First-principles data

Within PBEsol, a (101)-oriented YSc4Pd5 surface [P4/mmm] (film thickness 13.0 Å) is found to have a density of states N(E) averaged over approximately EF ± 0.2 eV of 0.657 states/eV per atom.

Within TASK, a (0001) slab of IrZn2Ge (thickness ≈ 8 Å, indices referred to the ordered cell, Cd substituted for the outermost Zn) is found to have a density of states N(E) averaged over approximately EF ± 0.2 eV of 0.149 states/eV per atom.

A 2D form of Sn3Se4 [R-3m] (2L) was studied in PBEsol (remark: doubtful), where its density of states N(E) averaged over approximately EF ± 0.2 eV equals 0.487 states/eV per atom.

Within optB88-vdW, a (110) slab of AuBi (thickness ≈ 10 Å) is found to have a density of states N(E) averaged over approximately EF ± 0.2 eV of 0.621 states/eV per atom.